Simulation summary

formula & space group & functional & formation energy per atom [eV atom⁻¹] \\
\hline
GaZnSm$_2$ & P4/mmm & PET-OMat-S (machine-learned potential) & -0.46 \\
Ba3CoO6 & C2/m & GGA-PBEsol & -1.92 \\